KNaO in Cmce | r²SCAN | ΔEf -1.2 eV per atom
GeSiTa2Zr2 in P4mm, no. 99 | optB88-vdW | ΔEf -0.2 eV per atom
Au4Rh5 in I4/mmm, no. 139 | r²SCAN | ΔEf 0.2 eV per atom
Ge5N8Si in R-3m, no. 166 | LDA | ΔEf -0.5 eV per atom
CoMg3Ni2Pt6 in C2/m, no. 12 | HSE (remark: doubtful) | ΔEf -0.7 eV per atom
LiMgPdSn in F-43m, no. 216 | LDA | ΔEf -0.6 eV per atom
AgAl4 in R-3m, no. 166 | HSE | ΔEf 0.0 eV per atom
Ag2Sc3Zn in P4/mmm, no. 123 | MACE-MPA-0 (machine-learned potential) | ΔEf -0.3 eV per atom